Crystal; Symmetry; Case; Theory; Remark; Result
rhombohedral GeSb2SeTe3; R3m; two-dimensional crystal, number of layers: 1; HSEsol; -; theoretical band gap 0.41 eV
phenacite-type Ge3N4(0001) surface; -; 6.2 Å thick film; CHGNet 0.3.0+D3(BJ) (machine-learned potential); -; E_surf 1.63 J/m^2
3R-Ta2CS2; R-3m; P substituting for S, 1 in 14; PBE+D3(BJ); -; substitutional energy 1.68 eV
rhombohedral Hf2CO; R-3m; neutral vacancy on the Hf sublattice, supercell size: 28 atoms, reference: pure elements; GGA-PBE; doubtful: it includes the strain energy of another functional's geometry; formation energy 1.89 eV
MoSSe; -; neutral antisite Se on the S sublattice in a sheet, 36 atoms per supercell; PW91; doubtful; EA 3.77 eV
trigonal Ta6CN2; P-31m; -; GGA-PBE; -; V/N 13.6 Å³ per atom
tetragonal InAl2Sb3; I-4m2; neutral antisite Sb on the Al sublattice, supercell size: 30 atoms, reference: pure elements; TPSS; doubtful: it includes the strain energy of another functional's geometry; formation energy 1.56 eV
MnFeP2Te6; R3; -; rVV10; doubtful; "density of states at the Fermi level 0.852 states/eV per atom; spin polarization near E_F -24.68 %; highest spin moment of any atom 2.752 Bohr magnetons"